Calculated properties

crystal & space group & functional & remark & electron effective mass [m_e] \\
\hline
Na3LiBr4 & Pm-3m & DFT-PBEsol & - & 0.31 \\
BaScAgS2Se & Cmcm & TASK & - & 1.16 \\
RbCsI2S6 & Pm & WC & - & 0.67 \\
MgZn3Cl8 & C2 & DFT (r2SCAN) & - & 0.47 \\
SrMg4O5 & C2/m & DFT (r2SCAN) & - & 0.39 \\
CsRbCa2As2 & P4mm & DFT-PBEsol & - & 0.22 \\
Sn3Ge3S2Se2Te2 & Cm & optB88-vdW & - & 0.17 \\
Mg2HgZnS4 & P-4m2 & DFT (r2SCAN) & - & 0.23 \\
RbBeP & P63/mmc & DFT (r2SCAN) & - & 0.37 \\
CsRb3AuI2Cl & Pm & DFT (r2SCAN) & doubtful & 0.79 \\
Be3ZnS2Se2 & R3m & TM & - & 0.38 \\
MgHfIrAl & F-43m & SCAN & - & 1.15 \\